Calculations on a single gas-phase pair of neutral Lu and Pt atoms (lowest electronic state found, head-on collision, vs. center-of-mass energy) with scalar-relativistic CCSD(T) (remark: not checked against measurements) yield an apsis of the collision at 300 eV of 0.984 Å. Calculations on a single gas-phase pair of neutral Na and Cr atoms (lowest electronic state found, head-on collision, vs. center-of-mass energy) with scalar-relativistic r²SCAN (remark: not checked against measurements) yield an apsis of the collision at 1000 eV of 0.4123 Å and an apsis of the collision at 3000 eV of 0.2615 Å. With scalar-relativistic Hartree-Fock, we obtain for a single gas-phase pair of neutral Mo and Pd atoms (lowest electronic state found, head-on collision, vs. center-of-mass energy) (remark: not checked against measurements) an apsis of the collision at 3000 eV of 0.4881 Å. With scalar-relativistic CCSD(T), we obtain for a single gas-phase pair of neutral C and Cs atoms (lowest electronic state found, head-on collision, vs. center-of-mass energy) (remark: not checked against measurements) an apsis of the collision at 1000 eV of 0.4412 Å and an apsis of the collision at 3000 eV of 0.2787 Å. With scalar-relativistic MP2, we obtain for a single gas-phase pair of neutral Ne and Ca atoms (lowest electronic state found, head-on collision, vs. center-of-mass energy) (remark: not checked against measurements) an apsis of the collision at 1 eV of 2.021 Å, an apsis of the collision at 3 eV of 1.710 Å, an apsis of the collision at 10 eV of 1.417 Å, an apsis of the collision at 30 eV of 1.141 Å, an apsis of the collision at 100 eV of 0.817 Å and an apsis of the collision at 300 eV of 0.594 Å. With scalar-relativistic LDA, we obtain for a single gas-phase pair of neutral Tc and Bi atoms (lowest electronic state found, head-on collision, vs. center-of-mass energy) (remark: not checked against measurements; lacks spin-orbit coupling, which matters here) an apsis of the collision at 1 eV of 1.952 Å, an apsis of the collision at 3 eV of 1.889 Å, an apsis of the collision at 10 eV of 1.746 Å, an apsis of the collision at 30 eV of 1.541 Å and an apsis of the collision at 100 eV of 1.261 Å. Calculations on an isolated pair of neutral Fe and Ru atoms (lowest electronic state found, head-on collision, by centre-of-mass energy) with scalar-relativistic CCSD(T) (remark: not checked against measurements; less sure, as one determinant describes the pair poorly) yield an apsis of the collision at 1 eV of 1.651 Å, an apsis of the collision at 3 eV of 1.565 Å and an apsis of the collision at 100 eV of 1.005 Å. Calculations on a single gas-phase pair of neutral N and Cl atoms (lowest electronic state found, head-on collision, vs. center-of-mass energy) with scalar-relativistic CCSD(T) (remark: not checked against measurements) yield an apsis of the collision at 1000 eV of 0.323 Å and an apsis of the collision at 3000 eV of 0.1929 Å. Calculations on a single gas-phase pair of neutral Ne and Cu atoms (lowest electronic state found, head-on collision, vs. center-of-mass energy) with scalar-relativistic Hartree-Fock (remark: not checked against measurements) yield an apsis of the collision at 1 eV of 1.994 Å, an apsis of the collision at 3 eV of 1.604 Å, an apsis of the collision at 10 eV of 1.304 Å, an apsis of the collision at 30 eV of 1.080 Å, an apsis of the collision at 100 eV of 0.836 Å and an apsis of the collision at 300 eV of 0.610 Å. With scalar-relativistic PBE0, we obtain for a single gas-phase pair of neutral Li and Hg atoms (lowest electronic state found, head-on collision, vs. center-of-mass energy) (remark: not checked against measurements) an apsis of the collision at 1000 eV of 0.3615 Å and an apsis of the collision at 3000 eV of 0.2254 Å. With scalar-relativistic PBE0, we obtain for an isolated pair of neutral Si and Cl atoms (lowest electronic state found, head-on collision, by centre-of-mass energy) (remark: not checked against measurements) an apsis of the collision at 1000 eV of 0.4219 Å and an apsis of the collision at 3000 eV of 0.2563 Å. Calculations on a single gas-phase pair of neutral Xe and Cs atoms (lowest electronic state found, head-on collision, vs. center-of-mass energy) with scalar-relativistic LDA (remark: not checked against measurements) yield an apsis of the collision at 1000 eV of 0.753 Å and an apsis of the collision at 3000 eV of 0.539 Å. Calculations on a single gas-phase pair of neutral Ni and Rb atoms (lowest electronic state found, head-on collision, vs. center-of-mass energy) with scalar-relativistic CCSD(T) (remark: not checked against measurements; less sure, as one determinant describes the pair poorly) yield an apsis of the collision at 1 eV of 1.958 Å and an apsis of the collision at 3 eV of 1.734 Å. Calculations on a single gas-phase pair of neutral He and Y atoms (lowest electronic state found, head-on collision, vs. center-of-mass energy) with scalar-relativistic r²SCAN (remark: not checked against measurements) yield an apsis of the collision at 1000 eV of 0.2525 Å and an apsis of the collision at 3000 eV of 0.143 Å. With scalar-relativistic r²SCAN, we obtain for a single gas-phase pair of neutral Sc and Ti atoms (lowest electronic state found, head-on collision, vs. center-of-mass energy) (remark: not checked against measurements; r2SCAN's free Ti atom has a configuration that isn't the lowest in CCSD(T)) an apsis of the collision at 1 eV of 1.680 Å, an apsis of the collision at 3 eV of 1.571 Å, an apsis of the collision at 10 eV of 1.398 Å, an apsis of the collision at 30 eV of 1.188 Å, an apsis of the collision at 100 eV of 0.924 Å and an apsis of the collision at 300 eV of 0.703 Å. With scalar-relativistic r²SCAN, we obtain for a single gas-phase pair of neutral Cr and Ba atoms (lowest electronic state found, head-on collision, vs. center-of-mass energy) (remark: not checked against measurements) an apsis of the collision at 1000 eV of 0.617 Å and an apsis of the collision at 3000 eV of 0.4419 Å.